{"compound": "Au₂NaRb₃As₂", "space_group": "#6", "method": "PBEsol+D3(BJ)", "hole mass (harmonic mean over directions) [m_e]": 1.258}
{"compound": "ZnAl2O4 spinel", "space_group": "Fd-3m", "system": "+4.5% shear strain between [001] and [110]", "method": "MGGAC", "hole mass (harmonic mean over directions) [m_e]": 0.938}
{"compound": "Sn2MgO3", "space_group": "Pmn21", "system": "+2% biaxial strain in the (001) plane", "method": "BLYP", "hole mass (harmonic mean over directions) [m_e]": 0.706}
{"compound": "CdAuKS₂", "space_group": "#13", "system": "+1% uniaxial strain along [100], other dimensions held", "method": "PBEsol", "hole mass (harmonic mean over directions) [m_e]": 0.903, "energy relative to the unstrained cell [meV/atom]": 0.149, "uniaxial stress, positive in tension [GPa]": 0.354}
{"compound": "Cu₂SiSe₃", "space_group": "#14", "system": "-0.75% biaxial strain in the (001) plane", "method": "r2SCAN", "hole mass (harmonic mean over directions) [m_e]": 1.073}
{"compound": "C₄H₁₀N₂S₄", "space_group": "#14", "system": "+1.5% shear strain between [010] and [001]", "method": "LDA", "hole mass (harmonic mean over directions) [m_e]": 1.306}
{"compound": "K3RbCl8F4", "space_group": "I4/mmm", "method": "r2SCAN", "remark": "doubtful", "hole mass (harmonic mean over directions) [m_e]": 2.186}
{"compound": "BiGaSeO6", "space_group": "P312", "method": "LDA", "hole mass (harmonic mean over directions) [m_e]": 0.557}